DFT results

Calculations on sodium metaborate (NaBO2) in R-3c, #167 with HSE yield a theoretical band gap of 5.91 eV.